Simulation summary

Formula & Case & Method & Remark & Quadrupole coupling C_Q of ¹⁷O [MHz] \\
\hline
low-density non-crystalline InGaZnO$_4$ (mass density 5.24 g/cm³) & O atom (bonded to 3 In; 3.59 Å from the defect) at an O vacancy holding two H (charge +2; as one H on metal and a hydroxyl; the missing O was bonded to 2 Ga and 1 Zn; nearest metals Ga at 1.8 Å, Zn at 2.0 Å, Ga at 2.7 Å, Zn at 3.1 Å and Zn at 3.6 Å) & HSE06 on r²SCAN geometries & such values missed their lab check; a learned potential made the glass & 6.06 \\